Calculations on tetragonal (P42/nmc) HfO$_{2}$ doped with Si on 3.12% of the cation sites, plus uncompensated vacancies on 1.56% of the O sites (stress-free, Hf$_{31}$SiO$_{63}$ SQS supercell, one configuration) with r2SCAN+rVV10 yield a volume per cation site of 32.82 Å³.
Calculations on GaN, layered hexagonal, buckling suppressed by constraint, Nd dopant on 8.33% of cation sites (stress-free, Ga$_{44}$Nd$_{4}$N$_{48}$ SQS supercell, one configuration) with r2SCAN+rVV10 yield a volume per cation site of 23.53 Å³ and a c/a ratio of 1.416.
With r2SCAN+rVV10, we obtain for ytterbium-doped wurtzite GaN (33.3% of cation sites) (stress-free, Ga$_{32}$Yb$_{16}$N$_{48}$ SQS supercell, one configuration) a volume per cation site of 25.90 Å³, a c/a ratio of 1.562 and a mean internal parameter u of 0.3887.
With r2SCAN+rVV10, we obtain for Pca21-phase Hf$_{0.5}$Zr$_{0.5}$O$_{2}$ doped with 3.12% Y and 3.12% Ga (cation-site basis) and containing 1.56% compensating O vacancies (O-site basis) (cell relaxed to zero stress, single Hf$_{15}$Zr$_{15}$YGaO$_{63}$ SQS, lowest-energy polarization inversion path found with no imposed uniformity, 32 f.u.) a volume per cation site (at the transition state) of 33.57 Å³ and a calculated band gap (at the transition state) of 4.30 eV.
Calculations on Pca21-phase Hf$_{0.5}$Zr$_{0.5}$O$_{2}$ doped with 3.12% Y and 3.12% Gd (cation-site basis) and containing 1.56% compensating O vacancies (O-site basis) (stress-free, Hf$_{15}$Zr$_{15}$YGdO$_{63}$ SQS supercell, one configuration) with r2SCAN+rVV10 yield a volume per cation site of 33.88 Å³ and a mean polar displacement of the anions from their fluorite sites of 0.274 Å.
Calculations on the polar Pca2₁ phase of ZrO$_{2}$ with 3.12 cat.% Sr and compensating vacancies on 1.56% of O sites ((111) film, ε$_{xx}$ = ε$_{yy}$ = +1%, single SQS cell (Zr$_{31}$SrO$_{63}$)) with r2SCAN+rVV10 yield a volume per cation site of 34.54 Å³, a mean polar displacement of the anions from their fluorite sites of 0.271 Å and a mean in-plane stress (positive if tensile) of 3.2 GPa.
Calculations on gadolinium-doped wurtzite GaN (16.7% of cation sites) ((0001) film, ε$_{xx}$ = ε$_{yy}$ = +2%, single SQS cell (Ga$_{40}$Gd$_{8}$N$_{48}$)) with r2SCAN+rVV10 yield a volume per cation site of 25.29 Å³, a c/a ratio of 1.545, a mean internal parameter u of 0.3885 and a mean in-plane stress (positive if tensile) of 6.2 GPa.
With r2SCAN+rVV10, we obtain for polar orthorhombic (Pca21) HfO$_{2}$ with Sc on 12.5% of the cation sites and F on 6.25% of the anion sites (unstressed, one Hf$_{28}$Sc$_{4}$O$_{60}$F$_{4}$ SQS, uniform polarization inversion, polar → tetragonal → reversed polar) (remark: the tetragonal structure is distorted) a volume per cation site (at the transition state) of 33.22 Å³ and a calculated band gap (at the transition state) of 5.03 eV.
With r2SCAN+rVV10, we obtain for Pca2₁ HfO$_{2}$ with an uncompensated oxygen-vacancy concentration of 1.56% of the O sublattice ((111) film at 0% biaxial strain, Hf32O63 cell, uniform polarization reversal with oxygen crossing the cation planes, through Pbcm) a volume per cation site (at the transition state) of 32.36 Å³ and a calculated band gap (at the transition state) of 2.47 eV.
Calculations on tetragonal HfO$_{2}$ (P42/nmc) whose cation sites are 6.25% La and 6.25% Gd and whose O sites are 3.12% vacant for charge compensation (stress-free, Hf$_{28}$La$_{2}$Gd$_{2}$O$_{62}$ SQS supercell, one configuration) with r2SCAN+rVV10 (remark: the tetragonal cell is distorted, and is tetragonal only on average) yield a volume per cation site of 33.90 Å³.
With r2SCAN+rVV10, we obtain for P42/nmc tetragonal Hf$_{0.5}$Zr$_{0.5}$O$_{2}$ containing 6.25% silicon on the metal sites (Hf$_{15}$Zr$_{15}$Si$_{2}$O$_{64}$ SQS supercell, one configuration, matched to the polar phase's (001) plane at -2% biaxial strain, own lowest-energy orientation) (remark: the tetragonal cell is distorted, and is tetragonal only on average) a volume per cation site of 33.31 Å³ and a mean in-plane stress (positive if tensile) of -1.1 GPa.
With r2SCAN+rVV10, we obtain for rocksalt-structured Ga$_{0.75}$Sc$_{0.25}$N with substitutional Lu at a cation fraction of 4.17% (stress-free, Ga$_{34}$Sc$_{12}$Lu$_{2}$N$_{48}$ SQS supercell, one configuration) a volume per cation site of 20.10 Å³.
With r2SCAN+rVV10, we obtain for the polar Pca2₁ phase of ZrO$_{2}$ with 6.25 cat.% Gd and compensating vacancies on 1.56% of O sites ((001) film, ε$_{xx}$ = ε$_{yy}$ = 0%, single SQS cell (Zr$_{30}$Gd$_{2}$O$_{63}$)) a volume per cation site of 34.40 Å³, a mean polar displacement of the anions from their fluorite sites of 0.260 Å and a mean in-plane stress (positive if tensile) of 0.0 GPa.
With r2SCAN+rVV10, we obtain for wurtzite AlN alloyed with Mg and Ti at 4.17% and 4.17% of the cation sites, respectively (stress-free, Al$_{44}$Mg$_{2}$Ti$_{2}$N$_{48}$ SQS supercell, one configuration) a volume per cation site of 21.04 Å³, a c/a ratio of 1.594 and a mean internal parameter u of 0.3828.
With r2SCAN+rVV10, we obtain for monoclinic (P21/c) HfO2 with Ba on 3.12% of the cation sites and compensating vacancies on 1.56% of the O sites (clamped to the polar phase's (111) plane at -1% biaxial strain, in its own lowest orientation, one quasi-random Hf31BaO63 cell) a volume per cation site of 34.85 Å³ and a mean in-plane stress (positive if tensile) of -0.6 GPa.
Calculations on wurtzite Al$_{0.67}$Sc$_{0.33}$N in which Be replaces 4.17% of the cations and O replaces 4.17% of the anions (stress-free, single Al$_{30}$Sc$_{16}$Be$_{2}$N$_{46}$O$_{2}$ special quasirandom structure, collective polarization reversal through the hexagonal-BN-like intermediate) with r2SCAN+rVV10 yield a volume per cation site (at the transition state) of 21.80 Å³, a c/a ratio (at the transition state) of 1.274 and a calculated band gap (at the transition state) of 2.04 eV.